First-principles data

compound  space group  system  functional  remark  result
polar Pca2₁ phase of HfO2 with 12.5 cat.% Gd and compensating vacancies on 3.12% of O sites  -  (001) film with εxx = εyy = +2% in the film plane, one quasirandom Hf28Gd4O62 supercell, monodomain, index 1 for the long axis, index 3 for the polarization direction relative to fluorite  DFT-PBEsol  not checked against measurements  elastic constant C44 71 GPa; elastic constant C55 33 GPa; elastic constant C66 86 GPa
ZrO2 glass  -  one Ne atom  transition-state theory on rev-vdW-DF2 on r2SCAN+rVV10 geometries  not checked against measurements; a learned potential made the glass; uncertain by an order of magnitude or more; a real film may be far more permeable  common logarithm of the infinite-dilution permeability in mol m⁻¹ s⁻¹ Pa⁻¹ at T = 25 °C (median of 5 supercells) -67.9; common logarithm of the infinite-dilution permeability in mol m⁻¹ s⁻¹ Pa⁻¹ at T = 200 °C (median of 5 supercells) -47.9; common logarithm of the infinite-dilution permeability in mol m⁻¹ s⁻¹ Pa⁻¹ at T = 400 °C (median of 5 supercells) -37.8
Mo-terminated A15 Mo3Al(001) / 7 atomic planes of N-terminated rock-salt TiN(111) / Mo-terminated A15 Mo3Al(001) junction  -  bottom layer first, 3, 10 and 3 surface cells matched in that order, strain at most 3.1%, close-packed rows parallel  DFT-r2SCAN  this method missed its lab check; an idealized interface; a lower structure may exist  W_adh of the upper Mo3Al on TiN 3.77 J/m²
amorphous In-Zn oxide (In:Zn = 1:2)  -  metal with a share of the trapped electrons at an O vacancy (charge 0)  LAK ΔSCF on r2SCAN geometries  not checked against measurements; a learned potential made the glass; some sites may ionize in a larger cell; some sites aren't minima in HSE06; some sites include a lasting rearrangement of the glass  mean In 3d core-level binding-energy shift over 10 In sites (relative to the In mean in the defect-free film) -0.25 eV; ΔEB(In 3d) relative to the In average in the defect-free film (minimum of 10 In sites) -0.65 eV; In 3d core-level binding energy shift relative to the In average in the defect-free film (maximum over 10 sites where the atom is In) 0.25 eV; 1-sigma scatter of the In 3d core-electron binding energy shift (ΔCEBE) across 10 sites where the atom concerned is indium 0.36 eV; mean In 3d binding energy of the 4 sites bound to 3 O minus that of all In atoms in the defect-free film -0.08 eV; mean In 3d binding energy of the 3 sites bound to 4 O minus that of all In atoms in the defect-free film -0.23 eV
N2 interstitial in amorphous InGaZnO4 with a low mass density of 5.53 g cm⁻³  -  site: beside a void, form at q = 0: N2 molecule, metal bonds: none on either N, EC − EF = 0 eV, reference: N2(g)  DFT-HSE06  a learned potential made the glass; not checked against measurements; without dispersion; one site in one model  charged-state formation energy (q = 0) 0.80 eV
non-crystalline In–Ga–Zn oxide with [In]:[Ga]:[Zn] = 5:1:3  -  O atom (bonded to 1 In, 1 Ga and 1 Zn; 2.99 Å from the defect) at interstitial H (charge -1; as a hydroxyl; nearest metals Zn at 2.5 Å, Zn at 2.6 Å, Zn at 2.6 Å, In at 2.9 Å and In at 2.9 Å)  LAK on r2SCAN geometries  such values missed their lab check; a learned potential made the glass; metals trap two of the electrons, and in HSE06 such forms are almost never as stable as charge +1; includes a lasting rearrangement of the glass  oxygen-17 quadrupolar coupling C_Q 4.27 MHz
amorphous In-Ga-Zn oxide (In:Ga:Zn = 4:2:3)  -  O atom (bonded to 1 In and 2 Zn; 3.56 Å from the defect) at an O vacancy holding one H (charge +1; as H on metal; the missing O was bonded to 3 In and 1 Zn; nearest metals In at 2.1 Å, In at 2.3 Å, Zn at 2.3 Å, In at 2.4 Å and Zn at 3.2 Å)  DFT-r2SCAN  not checked against measurements; a learned potential made the glass; without the cell's charged background, about 0.2 eV higher per unit of positive charge; with the core hole its sign may differ  O 1s XPS binding energy shift (initial-state approximation) referenced to the mean of all O sites in the defect-free film -0.48 eV; initial-state O 1s core-level binding energy shift relative to the same atom in the defect-free structure 0.11 eV
amorphous In-Ga-Zn oxide (In:Ga:Zn = 4:1:1)  -  O atom (neighbours Ga at 1.87 Å (which has 5 O), In at 2.08 Å (6 O), In at 2.14 Å (5 O); 2.56 Å from the defect) at an O vacancy (charge 0; the missing O was bonded to 3 In and 1 Zn; nearest metals In at 1.7 Å, In at 2.1 Å, Zn at 2.3 Å, In at 2.4 Å and Zn at 3.3 Å)  LAK on r2SCAN geometries  such values missed their lab check; a learned potential made the glass; it may ionize in a larger cell  oxygen-17 quadrupolar coupling C_Q 4.46 MHz; quadrupolar asymmetry parameter ηQ 0.82
diamond-cubic Ge  Fd-3m  P on Ge's site, charge +1, no free-carrier scattering, 1e20 defects/cm³  PBEsol (partly with r2SCAN force constants) + T-matrix and Boltzmann transport  the same calculation in r2SCAN missed its lab check on dopants that give free carriers; the host's gap nearly or wholly closes in this functional  lattice thermal conductivity κL at 200 K 68.2 W/m·K; lattice thermal conductivity κL at 400 K 32.9 W/m·K; lattice thermal conductivity κL at 600 K 21.0 W/m·K
bare TiN(100)  -  reaction [C5H4N]* + Ru(tmm)(CO)3 → [C5H4N]Ru(tmm)(CO)2* + CO (Ru(tmm)(CO)3 = tricarbonyl(trimethylenemethane)ruthenium) at a full inhibitor layer of pyridine (bound by pyridine → C5H4N* + ½ H2; 4.5 per nm²), 1.78 nm² cell, gas at 10 Pa  transition-state theory on r2SCAN+rVV10  not checked against measurements; from a constrained structure, not a true saddle; its electronic state is in doubt; with estimated vibrations  base-10 logarithm of the Arrhenius A factor for reaction from the adsorbed precursor state in s⁻¹ at 250 °C 11.3; log10(k/s⁻¹) from the adsorbed state at 250 °C -52.6
Si  -  N at a substitutional site  DFT-r2SCAN  -  nearest-neighbor N-Si distance (charge state 0) 1.87 Å; N displacement from the ideal lattice site, charge state 0 0.46 Å; nearest-neighbor N-Si distance (charge state -1) 1.85 Å; N displacement from the ideal lattice site, charge state -1 0.56 Å
gas-phase dissociative ionization e⁻ + ZrCpH3 → ZrCpH2⁺ + H + 2 e⁻  -  -  ωB97M-V//ωB97X-D3(BJ)  not checked against measurements  thermochemical threshold at 0 K 9.39 eV
Cu2O(100) with 5.6 bridging OH per nm² (a model of copper's native oxide)  -  trichloro(cyclopentadienyl)hafnium adsorbed, 1.43 nm² cell  optB88-vdW//r2SCAN+rVV10  not checked against measurements; includes a rearrangement of the surface  energy change on adsorption of the intact molecule (negative if bound) -1.26 eV
a-In-Zn-O (cation ratio In:Zn = 5:1)  -  O atom (bonded to 3 In and 1 Zn at 2.15 to 2.39 Å), defect-free quenched configuration #2  DFT-r2SCAN  such values missed their lab check; a learned potential made the glass  oxygen-17 quadrupolar coupling C_Q 1.69 MHz; quadrupolar asymmetry parameter ηQ 0.86
the gas-phase dissociative electron attachment e⁻ + TiCl(NH3) → Ti(NH3) + Cl⁻  -  -  ωB97M-V//ωB97X-D3(BJ)  not checked against measurements; a ground state's spin is unsure  thermochemical threshold at 0 K 1.15 eV
second intermediate in the aqueous cleavage of the B-O bond of B(OH)2-OPO(OH)2 (a cluster model of borophosphosilicate glass) by water  -  3 further explicit waters, in pure water, associative path; at this point: adduct  B3LYP-D4/C-PCM  -  B–O distance to the leaving group 1.522 Å
dissociation of adsorbed W(CO)5 into adsorbed W(CO)4 and CO on the Si-terminated (112) surface of tetragonal WSi2  -  -  RPBE//rev-vdW-DF2  -  forward activation barrier from the adsorbed reactant 0.35 eV
aqueous cleavage of the Si-O bond of SiF3-OPO(OH)2 (a cluster model of phosphosilicate glass) by water (helped by H3PO4)  -  1 M etchant, 3 more waters treated explicitly, associative channel  ωB97M-V/SMD//B3LYP-D4  this method missed its lab check; the change with temperature is unreliable  ΔG‡(80 °C, largest rise from reactants or any earlier minimum) 25.0 kJ mol⁻¹; log10 of the per-bond transition state theory rate in s⁻¹ at 80 °C in 1 M etchant 9.2; ΔG‡(160 °C, largest rise from reactants or any earlier minimum) 35.5 kJ mol⁻¹; log10 of the per-bond transition state theory rate in s⁻¹ at 160 °C in 1 M etchant 8.7
gaseous Mo(OtBu)5  -  -  PBE0-D3(BJ)  -  d_min(Mo-O), central atom to ligand 1.817 Å; upper end of the range of central Mo to ligand O distances 1.931 Å; IAO charge on the central Mo 1.75 e; net atomic charge of the central molybdenum atom by Bader partitioning 2.62 e
monoclinic HfO2  P21/c  interstitial Ti, charge +3, spin 1/2, about C1 symmetry, nucleus: Hf with 7 O at 2.00 to 2.29 Å, 3.17 Å from the atom with the most spin  PBEsol on HSE06 geometries  hardly checked against measurements for such a metal; the isotropic part lacks core polarization  A_iso(¹⁷⁷Hf) 13.0 MHz; dipolar ¹⁷⁷Hf hyperfine coupling constant T (A∥ = a_iso + 2T) 0.53 MHz
reaction SiH3N(CH3)2* → N(CH3)2* + SiH3* on Si-terminated IrSi(011) (axes b < a < c) precovered with 3.8 PF3 per nm²  -  1.57 nm² of surface per periodic cell  harmonic transition-state theory on r2SCAN+rVV10//rev-vdW-DF2  the same calculation in rev-vdW-DF2 missed its lab check on clean surfaces' barriers; only an estimate, as no saddle converged; may be too fast, as any rise to the separated fragments isn't counted  log10 of the forward rate constant in s⁻¹ at 200 °C -3.8; log10 of the forward rate constant in s⁻¹ at 300 °C -0.8; log10 of the forward rate constant in s⁻¹ at 400 °C 1.3; base-10 logarithm of the reaction probability per incident gas molecule at 300 °C, if not blocked by the layer -12.6
gas-phase reaction AlCl2(O2CH) → AlCl2 + O2CH  -  -  a collision-limit estimate on PBE0-D3(BJ)  not checked against measurements  upper limit of log10 k∞ (k∞ in s⁻¹) at 200 °C -39.4; upper limit of log10 k∞ (k∞ in s⁻¹) at 300 °C -29.1; upper limit of log10 k∞ (k∞ in s⁻¹) at 400 °C -21.8
aqueous-phase scission of the germanium–oxygen bond in GeCl3-OGeH3 (a molecular model for GeO2) by HCl  -  3 additional explicit water molecules, 1 M preassociated etchant, associative pathway  ωB97M-V/SMD//B3LYP-D4  this method missed its lab check  Gibbs free energy of the product complex relative to the separated reactants at 25 °C 29.5 kJ mol⁻¹
α-cristobalite SiO2(101) with 4.9 single silanols per nm²  -  reaction O-Ru(EtCp)* + H2 → O-RuH* + EtCpH (co-reactant's ligand exchange; following O-H* + Ru(EtCp)(dmpd) → O-Ru(EtCp)* + Hdmpd; the grafted Ru is bonded to one O and one OH of the surface; dmpd = 2,4-dimethylpentadienyl), 1.63 nm² cell  HSE06-D3(BJ)//r2SCAN+rVV10  r2SCAN+rVV10 missed its lab check on barriers; a higher saddle may lie on the way; a lower path may exist; a spin crossing wasn't calculated; the products lie above the transition state; the reference surface relaxed to a lower form; the saddle covers only part of the step  transition-state energy relative to the adsorbed state 0.41 eV; ΔE‡ measured from the infinitely separated reactants 0.02 eV; Ea,overall incl. desorption (largest energy increase from any state to a later one) 3.28 eV